Calculated properties

N vacancy near the interface of SiO2 on Si3N4 (model 2), 2.2 Å into the amorphous Si3N4 from interface 2, at a site bonded to 3 Si
functional: HSE06
remark: one site in one model; one charge is only metastable; the glass itself may hold the carrier; this method missed its lab check
(-1/-2) charge transition level above the VBM of amorphous Si3N4: 4.54 eV
(-1/-2) charge transition level below the CBM of amorphous Si3N4: -0.09 eV
(-1/-2) charge transition level above the VBM of amorphous SiO2: 7.16 eV
(-1/-2) charge transition level below the CBM of amorphous SiO2: 0.32 eV